Simulation summary

Within PBEsol + Boltzmann transport with a constant mean free path, BaGaGe in P63/mmc (r2SCAN structure) (remark: the same calculation in r2SCAN missed its lab check; a component's sign depends on the scattering that is assumed) is found to have a weak-field ordinary Hall coefficient at 295 K with the magnetic field along the a axis of -0.427 ×10⁻¹⁰ m³/C, an ordinary weak-field Hall coefficient at 295 K with the field along the c axis (negative for electron-like carriers) of -6.55 ×10⁻¹⁰ m³/C and a directionally averaged low-field Hall coefficient R0 at T = 295 K of -2.47 ×10⁻¹⁰ m³/C. Within r²SCAN + Boltzmann transport with a constant mean free path, Heusler LuNi2Sn in Fm-3m (r2SCAN structure) (remark: this method missed its lab check) is found to have an ordinary Hall effect (OHE) coefficient at 295 K (weak field, negative for electrons) of 1.64 ×10⁻¹⁰ m³/C. Au7Rb4Sn2 in R-3m (r2SCAN-relaxed structure) was studied in r²SCAN + Boltzmann transport with a constant relaxation time (remark: this method missed its lab check on Hall coefficients for a constant mean free path), where its weak-field ordinary Hall coefficient at 295 K with the magnetic field along the a axis equals -3.81 ×10⁻¹⁰ m³/C, its ordinary weak-field Hall coefficient at 295 K with the field along the c axis (negative for electron-like carriers) equals -27.0 ×10⁻¹⁰ m³/C and its directionally averaged low-field Hall coefficient R0 at T = 295 K equals -11.5 ×10⁻¹⁰ m³/C. CaLi2 in Fd-3m (r2SCAN-relaxed structure) was studied in r²SCAN + Boltzmann transport with a constant relaxation time (remark: this method missed its lab check on Hall coefficients for a constant mean free path), where its ordinary Hall effect (OHE) coefficient at 295 K (weak field, negative for electrons) equals -1.90 ×10⁻¹⁰ m³/C. Within LAK + Boltzmann transport with a constant relaxation time, GaHfNi2 in Fm-3m (r2SCAN-relaxed structure) (remark: the same calculation in r2SCAN missed its lab check on Hall coefficients for a constant mean free path; the mean Hall coefficient's sign depends on the scattering that is assumed) is found to have an ordinary Hall effect (OHE) coefficient at 295 K (weak field, negative for electrons) of 0.876 ×10⁻¹⁰ m³/C. Within r²SCAN + SOC + Boltzmann transport with a constant mean free path, monoclinic C5Nb6 (r2SCAN-relaxed structure, c < a < b) (remark: the same calculation in r2SCAN missed its lab check) is found to have a directionally averaged low-field Hall coefficient R0 at T = 295 K of -2.82 ×10⁻¹⁰ m³/C. AlB2-type MgB2 in P6/mmm (r2SCAN structure) was studied in LAK + Boltzmann transport with a constant mean free path (remark: the same calculation in r2SCAN missed its lab check), where its weak-field ordinary Hall coefficient at 295 K with the magnetic field along the a axis equals 0.004 ×10⁻¹⁰ m³/C, its ordinary weak-field Hall coefficient at 295 K with the field along the c axis (negative for electron-like carriers) equals 2.96 ×10⁻¹⁰ m³/C and its directionally averaged low-field Hall coefficient R0 at T = 295 K equals 0.989 ×10⁻¹⁰ m³/C. HfNiP in Pnma (r2SCAN cell and atomic positions, with c > a > b) was studied in LAK + Boltzmann transport with a constant mean free path (remark: the same calculation in r2SCAN missed its lab check; a component's sign depends on the scattering that is assumed), where its weak-field ordinary Hall coefficient at 295 K with the magnetic field along the a axis equals 2.54 ×10⁻¹⁰ m³/C, its weak-field ordinary Hall coefficient at 295 K with the magnetic field along the b axis equals 0.861 ×10⁻¹⁰ m³/C, its ordinary weak-field Hall coefficient at 295 K with the field along the c axis (negative for electron-like carriers) equals 2.99 ×10⁻¹⁰ m³/C and its directionally averaged low-field Hall coefficient R0 at T = 295 K equals 2.13 ×10⁻¹⁰ m³/C. Within r²SCAN + Boltzmann transport with a constant mean free path, La2C3 in I-43d (r2SCAN structure) (remark: this method missed its lab check; the bands' parts of the mean Hall coefficient nearly cancel, so unequal scattering could change even its sign) is found to have an ordinary Hall effect (OHE) coefficient at 295 K (weak field, negative for electrons) of -3.14 ×10⁻¹⁰ m³/C. Within LAK + Boltzmann transport with a constant mean free path, CdPPd5 in P4/mmm (r2SCAN-relaxed structure) (remark: the same calculation in r2SCAN missed its lab check; the mean Hall coefficient's sign depends on the scattering that is assumed) is found to have a weak-field ordinary Hall coefficient at 295 K with the magnetic field along the a axis of 3.39 ×10⁻¹⁰ m³/C, an ordinary weak-field Hall coefficient at 295 K with the field along the c axis (negative for electron-like carriers) of 0.270 ×10⁻¹⁰ m³/C and a directionally averaged low-field Hall coefficient R0 at T = 295 K of 2.35 ×10⁻¹⁰ m³/C. Within r²SCAN + SOC + Boltzmann transport with a constant mean free path, AlNi4Zr5 in P4/m (r2SCAN-relaxed structure) (remark: the same calculation in r2SCAN missed its lab check) is found to have a weak-field ordinary Hall coefficient at 295 K with the magnetic field along the a axis of 5.35 ×10⁻¹⁰ m³/C, an ordinary weak-field Hall coefficient at 295 K with the field along the c axis (negative for electron-like carriers) of 1.60 ×10⁻¹⁰ m³/C and a directionally averaged low-field Hall coefficient R0 at T = 295 K of 4.10 ×10⁻¹⁰ m³/C. Within PBEsol + Boltzmann transport with a constant relaxation time, SrSn4 in Cmcm (r2SCAN structure, axes a < c < b) (remark: the same calculation in r2SCAN missed its lab check on Hall coefficients for a constant mean free path) is found to have a weak-field ordinary Hall coefficient at 295 K with the magnetic field along the a axis of -0.327 ×10⁻¹⁰ m³/C, a weak-field ordinary Hall coefficient at 295 K with the magnetic field along the b axis of 0.620 ×10⁻¹⁰ m³/C, an ordinary weak-field Hall coefficient at 295 K with the field along the c axis (negative for electron-like carriers) of -1.16 ×10⁻¹⁰ m³/C and a directionally averaged low-field Hall coefficient R0 at T = 295 K of -0.288 ×10⁻¹⁰ m³/C. Within r²SCAN + SOC + Boltzmann transport with a constant mean free path, GaPt in P2_13 (r2SCAN-relaxed structure) (remark: the same calculation in r2SCAN missed its lab check) is found to have an ordinary Hall effect (OHE) coefficient at 295 K (weak field, negative for electrons) of 12.4 ×10⁻¹⁰ m³/C. CdI2-type hafnium ditelluride (r2SCAN-relaxed structure) was studied in LAK + Boltzmann transport with a constant relaxation time (remark: the same calculation in r2SCAN missed its lab check on Hall coefficients for a constant mean free path; without dispersion, so weakly bound layers or chains may lie too far apart; its Fermi surface is small, so slight doping could change this greatly; it has a gap, or nearly one, in some functional, so may be no metal; the lattice has imaginary phonons at 295 K in one or more functionals; the mean Hall coefficient's sign depends on the scattering that is assumed; so anisotropic that a polycrystal's value can lie far from the mean), where its weak-field ordinary Hall coefficient at 295 K with the magnetic field along the a axis equals -168 ×10⁻¹⁰ m³/C, its ordinary weak-field Hall coefficient at 295 K with the field along the c axis (negative for electron-like carriers) equals 1050 ×10⁻¹⁰ m³/C and its directionally averaged low-field Hall coefficient R0 at T = 295 K equals 239 ×10⁻¹⁰ m³/C. D0c AlPt3 (r2SCAN-relaxed structure) was studied in r²SCAN + Boltzmann transport with a constant mean free path (remark: this method missed its lab check; the lattice has imaginary phonons at 295 K in one or more functionals; the mean Hall coefficient's sign depends on the scattering that is assumed; the bands' parts of the mean Hall coefficient nearly cancel, so unequal scattering could change even its sign), where its weak-field ordinary Hall coefficient at 295 K with the magnetic field along the a axis equals -0.429 ×10⁻¹⁰ m³/C, its ordinary weak-field Hall coefficient at 295 K with the field along the c axis (negative for electron-like carriers) equals 0.830 ×10⁻¹⁰ m³/C and its directionally averaged low-field Hall coefficient R0 at T = 295 K equals -0.009 ×10⁻¹⁰ m³/C. YZn12 in I4/mmm (r2SCAN-relaxed structure) was studied in PBEsol + Boltzmann transport with a constant mean free path (remark: the same calculation in r2SCAN missed its lab check; the mean Hall coefficient's sign depends on the scattering that is assumed), where its weak-field ordinary Hall coefficient at 295 K with the magnetic field along the a axis equals -0.361 ×10⁻¹⁰ m³/C, its ordinary weak-field Hall coefficient at 295 K with the field along the c axis (negative for electron-like carriers) equals 4.84 ×10⁻¹⁰ m³/C and its directionally averaged low-field Hall coefficient R0 at T = 295 K equals 1.37 ×10⁻¹⁰ m³/C. CuZr2 in I4/mmm was studied in r²SCAN + Boltzmann transport with electron-phonon scattering (remark: this method missed its lab check on Hall coefficients for a constant mean free path; the lattice has imaginary phonons at 295 K in one or more functionals), where its weak-field ordinary Hall coefficient at 295 K with the magnetic field along the a axis equals 3.50 ×10⁻¹⁰ m³/C, its ordinary weak-field Hall coefficient at 295 K with the field along the c axis (negative for electron-like carriers) equals -0.125 ×10⁻¹⁰ m³/C, its directionally averaged low-field Hall coefficient R0 at T = 295 K equals 2.29 ×10⁻¹⁰ m³/C and its phonon-limited μH at 295 K (from directional averages) equals 7.0 cm² V⁻¹ s⁻¹. Within LAK + Boltzmann transport with a constant relaxation time, Ge3LiSr2 in Fddd (relaxed using the r2SCAN functional, a the shortest axis and c the longest) (remark: the same calculation in r2SCAN missed its lab check on Hall coefficients for a constant mean free path; its Fermi surface is small, so slight doping could change this greatly; so anisotropic that a polycrystal's value can lie far from the mean) is found to have a weak-field ordinary Hall coefficient at 295 K with the magnetic field along the a axis of 119 ×10⁻¹⁰ m³/C, a weak-field ordinary Hall coefficient at 295 K with the magnetic field along the b axis of 87.1 ×10⁻¹⁰ m³/C, an ordinary weak-field Hall coefficient at 295 K with the field along the c axis (negative for electron-like carriers) of -135 ×10⁻¹⁰ m³/C and a directionally averaged low-field Hall coefficient R0 at T = 295 K of 23.6 ×10⁻¹⁰ m³/C. Within PBEsol + Boltzmann transport with a constant mean free path, Lu3Ni6Si2 in Im-3m (r2SCAN-relaxed structure) (remark: the same calculation in r2SCAN missed its lab check) is found to have an ordinary Hall effect (OHE) coefficient at 295 K (weak field, negative for electrons) of -6.96 ×10⁻¹⁰ m³/C. zvyagintsevite (PbPd3) (r2SCAN-relaxed structure) was studied in r²SCAN + Boltzmann transport with a constant relaxation time (remark: this method missed its lab check on Hall coefficients for a constant mean free path), where its ordinary Hall effect (OHE) coefficient at 295 K (weak field, negative for electrons) equals 46.4 ×10⁻¹⁰ m³/C. Na2PdH2 in I4/mmm (r2SCAN structure) was studied in PBEsol + Boltzmann transport with a constant relaxation time (remark: the same calculation in r2SCAN missed its lab check on Hall coefficients for a constant mean free path; so anisotropic that a polycrystal's value can lie far from the mean), where its weak-field ordinary Hall coefficient at 295 K with the magnetic field along the a axis equals -29.3 ×10⁻¹⁰ m³/C, its ordinary weak-field Hall coefficient at 295 K with the field along the c axis (negative for electron-like carriers) equals -9.89 ×10⁻¹⁰ m³/C and its directionally averaged low-field Hall coefficient R0 at T = 295 K equals -22.8 ×10⁻¹⁰ m³/C. Al4Ca in I4/mmm (r2SCAN-relaxed structure) was studied in r²SCAN + Boltzmann transport with a constant relaxation time (remark: this method missed its lab check on Hall coefficients for a constant mean free path; the mean Hall coefficient's sign depends on the scattering that is assumed; so anisotropic that a polycrystal's value can lie far from the mean), where its weak-field ordinary Hall coefficient at 295 K with the magnetic field along the a axis equals 2.69 ×10⁻¹⁰ m³/C, its ordinary weak-field Hall coefficient at 295 K with the field along the c axis (negative for electron-like carriers) equals 0.832 ×10⁻¹⁰ m³/C and its directionally averaged low-field Hall coefficient R0 at T = 295 K equals 2.07 ×10⁻¹⁰ m³/C. Within r²SCAN + Boltzmann transport with a constant mean free path, CsCl-type LiPb (r2SCAN-relaxed structure) (remark: this method missed its lab check; the lattice has imaginary phonons at 295 K in one or more functionals; the bands' parts of the mean Hall coefficient nearly cancel, so unequal scattering could change even its sign) is found to have an ordinary Hall effect (OHE) coefficient at 295 K (weak field, negative for electrons) of -0.063 ×10⁻¹⁰ m³/C. Within LAK + Boltzmann transport with a constant mean free path, BRe3 in Cmcm (r2SCAN-relaxed structure, a < c < b) (remark: the same calculation in r2SCAN missed its lab check; so anisotropic that a polycrystal's value can lie far from the mean) is found to have a weak-field ordinary Hall coefficient at 295 K with the magnetic field along the a axis of -2.40 ×10⁻¹⁰ m³/C, a weak-field ordinary Hall coefficient at 295 K with the magnetic field along the b axis of 0.065 ×10⁻¹⁰ m³/C, an ordinary weak-field Hall coefficient at 295 K with the field along the c axis (negative for electron-like carriers) of -1.34 ×10⁻¹⁰ m³/C and a directionally averaged low-field Hall coefficient R0 at T = 295 K of -1.23 ×10⁻¹⁰ m³/C.